Calculated properties

1. Cd4SeS3 [Pmn21], (110) surface: r²SCAN+rVV10 surface energy per unit area 0.52 J/m²
2. HoCu4Ag(111) surface [F-43m]: r2SCAN meta-GGA H2 adsorption energy ΔE_ads in the molecular state from r2SCAN -0.15 eV
3. SrO2 [I4/mmm]: HSE06 hybrid DFT calculated electronic band gap 4.68 eV
4. TaNiPd4Au4(010) surface [Cmmm], spin-paired calculation: DFT (PBEsol) work function 5.20 eV
5. Ra2Pa2O7 [Fd-3m]: r2SCAN meta-GGA density ρ 8.42 g/cm^3, energy relative to the most stable decomposition products 79 meV per atom, crystal binding energy relative to isolated atoms 6.78 eV per atom
6. V3WNi2N [Fd-3m]: r2SCAN meta-GGA formation energy -0.50 eV per atom
7. Ni2IrPt(102) surface [P4/mmm]: r2SCAN meta-GGA ΔE_F* (r2SCAN) -0.13 eV
8. MoCoIr2(010) surface [Cmcm]: r2SCAN meta-GGA (remark: on (010), next to Ir and Mo) dissociative adsorption barrier of gas-phase H2O (r2SCAN) 0.24 eV, Ea(H2O* dissociation, r2SCAN) 0.71 eV, r2SCAN saddle-point energy for H2O dissociation 0.24 eV
9. Sc2Zr3Si3 [P6_3/mcm]: r2SCAN meta-GGA mean atomic volume 19.1 Å^3/atom
10. Ta3Co3GaSb2 [Imm2]: r2SCAN meta-GGA shear modulus of elasticity 95 GPa, Young modulus 243 GPa
11. Nd6CuW2O13Cl5 [P-1]: r²SCAN+rVV10 shear modulus of elasticity 56 GPa, Young modulus 145 GPa
12. KMg4Te4I [P2_13]: r²SCAN+rVV10, with faces that a learned potential relaxed and DFT didn't E_form of a 5 nm particle from MLFF-relaxed slabs not re-relaxed in DFT -0.973 eV per atom
13. BeSi2CN2 [Cm]: HSE06 hybrid DFT net magnetic moment μ 0.00 μ_B/atom
14. KSr3N8 [P4/mmm]: r²SCAN+rVV10 formation energy -0.59 eV per atom
15. CsPt3Ga4 [P4/mmm]: r2SCAN meta-GGA mean atomic volume 23.0 Å^3/atom
16. La4CuSb4 [P-43m]: r2SCAN meta-GGA formation energy -1.31 eV per atom
17. Sr15Ti16N32 [P4mm], H(i): r2SCAN meta-GGA binding energy of an extra hydrogen atom to the host lattice 1.95 eV, change in cell volume induced by one extra hydrogen atom -2.9 Å3, net cell magnetic moment change ΔM for one added H atom -0.72 μB
18. TlGaCl6 [P-1]: r²SCAN+rVV10 shear modulus of elasticity 11 GPa, Young modulus 28 GPa
19. Sc2Ru3Si [R-3m]: r2SCAN meta-GGA (remark: the magnetic order is undecided) largest local moment 0.31 μB, μ_0M_s 0.00 T, unsigned degree of spin polarisation at EF 0.00 %, energetic preference for ferromagnetism over the lowest-lying alternative ordering -3.6 meV per magnetic atom
20. Al4B6O15 [P2_1]: HSE06 hybrid DFT calculated electronic band gap 6.76 eV
21. Ca2RuCl6(001) surface [C2/m]: r²SCAN+rVV10 surface energy per unit area 0.10 J/m²
22. Mg6Ti9N16 [Cmcm]: r2SCAN meta-GGA net magnetic moment μ 0.00 μ_B/atom
23. Sm2WC2 [P4_2/mnm]: r2SCAN meta-GGA (remark: 4f moments left out) net magnetic moment μ 0.00 μ_B/atom
24. KTl3In4Te8(210) surface [P422]: r²SCAN+rVV10 surface energy per unit area 0.36 J/m²